Calculated properties

YTaSe3S3 (Pm)
functional: LDA
remark: doubtful: it includes the strain energy of another functional's geometry
ΔE_mix vs. Pm YTaS6 and Pm YTaSe6: 19.32 meV per atom